Calculated properties

Q: What does r2SCAN+rVV10 give for Pd_Ni in Mg3 Ni1 O4 [Pm-3m] (sublattice concentration 1/8)?
A: The theoretical widest gap in the density of states around EF is 1.529 eV and the theoretical occupied-unoccupied gap is 1.529 eV.